r²SCAN+U predicts that Mg15Ni14O32 (R32, #155) (temperature: 900) has a share of the heat-carrying phonons' scattering that is by four-phonon collisions at 900 K by the Boltzmann equation in r2SCAN+U of 7.4 % and a free path beyond which half of the heat is carried at 900 K by the Boltzmann equation in r2SCAN+U of 23.9 nm.